With BEEF-vdW on rev-vdW-DF2 geometries, we obtain for an ordered monolayer of the thiol C11H24S (R-SH → RS* + H*, R = undecyl, H* on a surface anion) on unfunctionalized AlN(101̄0) (remark: this kind of calculation missed its lab check) a molecular areal density of lowest energy per molecule (candidates 2.59, 3.24 and 4.32) of 3.24 molecules/nm².

Calculations on an ordered monolayer of the amine C4H11N (R-NH2 → RNH2*, R = butyl) on bare Pt(111) substrate with rev-vdW-DF2 (remark: this kind of calculation missed its lab check) yield a molecular areal density of lowest energy per molecule (candidates 3.75, 4.28 and 5) of 3.75 molecules/nm².

Calculations on an ordered monolayer of the amine C8H19N (R-NH2 → RNH2*, R = octyl) on bare Ag(111) with BEEF-vdW on rev-vdW-DF2 geometries (remark: this kind of calculation missed its lab check; at one density or more, not every molecule is bonded to the surface) yield a molecular areal density of lowest energy per molecule (candidates 3.97, 4.63 and 5.56) of 3.97 molecules/nm².

Calculations on an ordered monolayer of the phosphonic acid C11H26NO3P (R-PO(OH)2 → RPO3H* + ½ H2, R = 11-aminoundecyl) on bare W(110) with r²SCAN+rVV10 on rev-vdW-DF2 geometries (remark: this kind of calculation missed its lab check) yield a molecular areal density of lowest energy per molecule (candidates 3.54, 4.04 and 4.72) of 4.72 molecules/nm².

Calculations on an ordered monolayer of the thiol C11H24S (R-SH → RS* + ½ H2, R = undecyl) on bare NiAl(110) with BEEF-vdW on rev-vdW-DF2 geometries (remark: this kind of calculation missed its lab check) yield a surface density that minimises the energy per molecule, of the two values 3.46 and 4.33 of 3.46 molecules/nm².

Calculations on an ordered monolayer of the thiol C8H18S (R-SH → RS* + H*, R = octyl, H* on a surface anion) on bare Ga₂O₃(010) in its β phase with BEEF-vdW on rev-vdW-DF2 geometries (remark: this kind of calculation missed its lab check) yield a molecular areal density of lowest energy per molecule (candidates 1.46, 2.91 and 4.37) of 1.46 molecules/nm².

Calculations on an ordered monolayer of the amine C18H39N (R-NH2 → RNH2*, R = octadecyl) on bare RuO2(110) with optB88-vdW on rev-vdW-DF2 geometries (remark: this kind of calculation missed its lab check; r2SCAN+rVV10's magnetism here may be an artefact; at one density or more, without spin, though the layer may be magnetic) yield a molecular areal density of lowest energy per molecule (candidates 2.55, 3.4 and 5.1) of 2.55 molecules/nm².

With r²SCAN+rVV10 on rev-vdW-DF2 geometries, we obtain for an ordered monolayer of the phosphonic acid C6H7O3P (R-PO(OH)2 → RPO3H* + ½ H2, R = phenyl) on bare Cu(110) substrate (remark: this kind of calculation missed its lab check; at one density or more, a proton has passed between the heads, so the equation gives their average form) a molecular areal density of lowest energy per molecule (candidates 3.19, 3.72 and 4.46) of 3.72 molecules/nm².

With r²SCAN+rVV10 on rev-vdW-DF2 geometries, we obtain for an ordered monolayer of the alcohol C4H10O (R-OH → RO* + H*, R = butyl, H* on a surface anion) on bare rutile SnO₂(110) (remark: this kind of calculation missed its lab check; sensitive to the slab's thickness; at one density or more, protons moved, so the layer isn't quite the equation's product) a molecular areal density of lowest energy per molecule (candidates 2.33, 3.11 and 4.66) of 2.33 molecules/nm².

With optB88-vdW on rev-vdW-DF2 geometries, we obtain for an ordered monolayer of the sulfonic acid C6H6O3S (R-SO3H → RSO3* + ½ H2, R = phenyl) on bare Co(0001) substrate (remark: this kind of calculation missed its lab check) a molecular areal density of lowest energy per molecule (candidates 3.17, 3.81 and 4.76) of 4.76 molecules/nm².

Calculations on an ordered monolayer of the amine C4H11N (R-NH2 → RNH2*, R = butyl) on bare Nb(110) with rev-vdW-DF2 (remark: this kind of calculation missed its lab check) yield a molecular areal density of lowest energy per molecule (candidates 3.72, 4.34 and 5.21) of 3.72 molecules/nm².

Calculations on an ordered monolayer of the carboxylic acid C9H18O2 (R-COOH → RCOO* + ½ H2, R = octyl) on bare Mo₂N(001) in its β phase with optB88-vdW on rev-vdW-DF2 geometries (remark: this kind of calculation missed its lab check; r2SCAN+rVV10's magnetism here may be an artefact) yield a surface density that minimises the energy per molecule, of the two values 3.69 and 5.54 of 5.54 molecules/nm².